First-principles data

formula	symmetry	theory	result
Sc₄TiN₄	I4/m, No. 87	r2SCAN meta-GGA	shear modulus G 123 GPa; Young's modulus 301 GPa
BIBO (BiBO)	-	r2SCAN meta-GGA	ΔEf -2.29 eV atom⁻¹
SrAs₂O₆	P3̄1m, No. 162	DFT (PBEsol)	mean atomic volume 12.5 Å^3/atom
ordered In₀.₇₅Al₀.₂₅P	P4̄3m, No. 215	AMSET without the carriers' screening of phonons (r2SCAN's bands fitted to HSE06's, with spin-orbit coupling)	polar optical phonon (POP) fraction of intrinsic hole scattering at 900 K 86 %; ratio of the maximum p-type power factor along the best axis to the worst-axis power factor at the same carrier concentration (AMSET, 900 K) 1.0; (S²σ)_max for hole doping along the highest-PF axis (AMSET, T = 900 K) 51.6 μW/(cm K²); σ (p = 10¹⁹ cm⁻³, 900 K, AMSET) 30 S/cm; AMSET carrier mobility at a p-type doping level of 10¹⁹ cm⁻³ and T = 900 K 19 cm2/V·s